According to r²SCAN, Sr2GeO4 (Pnma) has an energy spacing of the two uppermost valence bands of 0.00 eV.
At the r2SCAN+U level, CrMnTeO6 (C2/c, monoclinic) shows a modulus of rigidity (G) of 69.7 GPa, a Young's modulus of 181 GPa, a Poisson's coefficient ν of 0.30, a density of 5.69 g/cm3, a bulk modulus under hydrostatic loading of 142 GPa and a Ranganathan–Ostoja-Starzewski anisotropy index of 0.99.
According to r²SCAN, Sr3BaN2H2 (Cm, monoclinic) has a hull distance of 11 meV/atom, a cohesive energy of the solid of 3.44 eV/atom and a density of 4.30 g/cm3.
According to r²SCAN, PdRhLa2 (P21/m, monoclinic) has a ρλ along the worst axis of 19.0 ×10⁻¹⁶ Ω m².
At the r²SCAN level, RhZr3Se (Cmcm, orthorhombic) shows an average Zr Bader charge of 1.31 e, an average Rh Bader charge of -2.35 e and an average Se Bader charge of -1.57 e.
According to HSE, Ti2ScSr3O9 (P-3m1, trigonal) has a maximum absolute local magnetic moment on O (atomic-sphere integration) of 0.15 μ_B.
At the r²SCAN level, Ga2CoGd (Cmmm, orthorhombic) shows a volume per atom of 18.2 A^3/atom.
According to r²SCAN, NaCl-type cesium fluoride has an average Cs Bader charge of 0.89 e and an average F Bader charge of -0.89 e.
According to r²SCAN, Ba7Cl2F12 (P-6, hexagonal) has an elastic modulus c11 of 93.5 GPa, an elastic modulus c12 of 45.5 GPa, an elastic modulus c13 of 39.4 GPa, an elastic modulus c33 of 89.4 GPa and an elastic modulus c44 of 24.7 GPa.
At the r²SCAN level, In2Zn2Ag4Mg3 (P-3m1, trigonal) shows a heat of formation of -0.10 eV/atom.
According to r²SCAN, ZnCo2Zr (Fm-3m, cubic) has an interband ε_2 at 3 eV of 14 and an interband ε_2 at 5 eV of 8.1.
At the r2SCAN+rVV10 level, C15H17BrN2O4 (P21, monoclinic) shows a heat of formation of -0.28 eV/atom.